Simulation summary

When an oxygen–vacancy defect pair (O_N–V_Al) in wurtzite AlN (in its lowest form at each charge) is calculated with DD-r2SCAN (remark: the spin is unsure; not checked against measurements), the Ω_rel at q = 0 is 2.4 Å³, the slope of the defect formation energy versus biaxial strain in the (001) plane (tensile positive) for charge state 0 is -64 meV/%, the strain derivative of the defect formation energy for uniaxial stress along [100] (tensile strain positive), charge state 0, minimum over defect orientations is -36 meV/% and the highest slope of formation energy vs. tensile strain among defect orientations, uniaxial stress along [100], charge 0 is 4 meV/%.

When a nitrogen–vacancy defect pair (N_O–V_Al) in theta-Al2O3 (in its lowest form at each charge) is calculated with HSE (remark: not checked against measurements), the Ω_rel at q = 0 is 2.5 Å³.

We ran HSE on iron substituting for silicon in 3C-SiC [No. 216] (in its lowest form at each charge) (remark: the spin is unsure; not checked against measurements) and found that its Ω_rel for q = +1 with E_F at the valence-band maximum is 0.2 Å³, its Ω_rel for q = +1 with E_F at the conduction-band minimum is -0.2 Å³, its lowest (most negative or least positive) strain derivative of the formation energy among defect orientations, (001) biaxial tension, charge state +1, Fermi level at the valence band maximum is -14 meV/%, its maximum dE_f/dε over defect orientations for biaxial tensile strain in the (001) plane, q = +1, E_F at the VBM is 15 meV/%, its strain sensitivity of the defect formation energy under [110] uniaxial tensile stress, signed minimum over orientations (q = +1, Fermi level at VBM) is -8 meV/% and its max. dE_f/dε over orientations (uniaxial stress ∥ [110], tensile ε > 0, q = +1, E_F = E_VBM) is 8 meV/%.

When a nitrogen–silicon defect pair (N_O–Si_Hf) in m-HfO2 (in its lowest form at each charge) is calculated with DD-r2SCAN (remark: not checked against measurements), the Ω_rel for q = +3 with E_F at the valence-band maximum is -3.8 Å³, the Ω_rel for q = +3 with E_F at the conduction-band minimum is -0.1 Å³, the ∂E^f/∂ε_biax, (001) plane, tensile ε > 0, q = +3, E_F = VBM is -36 meV/% and the linear coefficient of E_f(ε) for uniaxial stress in the [100] direction, ε > 0 in tension, charge state +3, ε_F at the VBM is 16 meV/%.

When interstitial Cr in diamond cubic Si [Fd-3m] (in its lowest form at each charge) is calculated with r²SCAN, the Ω_rel for q = +1 with E_F at the valence-band maximum is 7.7 Å³, the Ω_rel for q = +1 with E_F at the conduction-band minimum is 4.8 Å³, the ∂E^f/∂ε_biax, (001) plane, tensile ε > 0, q = +1, E_F = VBM is -59 meV/% and the linear coefficient of E_f(ε) for uniaxial stress in the [110] direction, ε > 0 in tension, charge state +1, ε_F at the VBM is -28 meV/%.

We ran HSE on Ca on Ga's site in β-Ga2O3 [C2/m] (in its lowest form at each charge) (remark: not checked against measurements) and found that its Ω_rel for q = +1 with E_F at the valence-band maximum is 13.8 Å³ and its Ω_rel for q = +1 with E_F at the conduction-band minimum is 21.2 Å³.

When Si on N's site next to a vacancy of N in beta-Si3N4 [P63/m] (in its lowest form at each charge) is calculated with r²SCAN (remark: not checked against measurements), the Ω_rel for q = -2 with E_F at the valence-band maximum is 10.9 Å³, the Ω_rel for q = -2 with E_F at the conduction-band minimum is 6.3 Å³, the ∂E^f/∂ε_biax, (001) plane, tensile ε > 0, q = -2, E_F = VBM is -114 meV/%, the strain sensitivity of the defect formation energy under [100] uniaxial tensile stress, signed minimum over orientations (q = -2, Fermi level at VBM) is -148 meV/% and the max. dE_f/dε over orientations (uniaxial stress ∥ [100], tensile ε > 0, q = -2, E_F = E_VBM) is 131 meV/%.